Simulation summary

Formula; Symmetry; Case; Method; Remark; Result
monoclinic hafnium oxide; -; Se atom occupying an O lattice site, O site type: 3 × Hf at mean 2.08 Å, spin polarization 1 μB at q = +1 and 0 μB at q = 0; HISS; "it has rearranged away from the named sites; one charge is never the lowest (negative U)"; "generalized coordinate change ΔQ, charge states +1/0 3.28 amu^½ Å; largest atomic displacement between the +1 and 0 charge states 0.26 Å"
zinc-blende silicon carbide; -; Ni atom occupying a Si lattice site, overall spin moment 1 μB when the defect charge is +1, 2 μB when it is 0; DD-r2SCAN; -; "generalized coordinate change ΔQ, charge states +1/0 0.76 amu^½ Å; largest atomic displacement between the +1 and 0 charge states 0.06 Å"
α-quartz SiO2; P3221; Hg on Si's site, net spin 1 μB at charge -1 and 0 μB at charge -2, in a metastable form at charge -1; r2SCAN; -; "generalized coordinate change ΔQ, charge states -1/-2 3.67 amu^½ Å; largest atomic displacement between the -1 and -2 charge states 0.33 Å"
wurtzite GaN; P63mc; interstitial Rh, net spin 1 μB at charge 0 and 0 μB at charge -1, in a metastable form at charge 0; r2SCAN; -; "generalized coordinate change ΔQ, charge states 0/-1 1.35 amu^½ Å; largest atomic displacement between the 0 and -1 charge states 0.14 Å"
alpha-Al2O3; R-3c; P on O's site, net spin 1 μB at charge +4 and 0 μB at charge +3; DD-r2SCAN; "it has rearranged away from the named sites; an unsure charge correction"; "generalized coordinate change ΔQ, charge states +4/+3 2.56 amu^½ Å; largest atomic displacement between the +4 and +3 charge states 0.40 Å"
silicon-I; -; complex of a substitutional S atom and Ni in an interstitial position, μ_tot(q = 0) = 0 μB, μ_tot(q = -1) = 1 μB, q = 0 in a metastable atomic configuration; DD-r2SCAN; it has rearranged away from the named sites; "generalized coordinate change ΔQ, charge states 0/-1 1.35 amu^½ Å; largest atomic displacement between the 0 and -1 charge states 0.09 Å"
beta-silicon nitride; -; vanadium atom occupying a Si lattice site, overall spin moment 0 μB when the defect charge is +1, 1 μB when it is 0; HISS; -; "generalized coordinate change ΔQ, charge states +1/0 0.79 amu^½ Å; largest atomic displacement between the +1 and 0 charge states 0.07 Å"
IGZO; P2/m; complex of Zn on the Ga site and H in an interstitial position, ordered cation arrangement, net magnetization 1 μB (q = +1), 0 μB (q = 0); HISS; -; "generalized coordinate change ΔQ, charge states +1/0 3.45 amu^½ Å; largest atomic displacement between the +1 and 0 charge states 0.32 Å"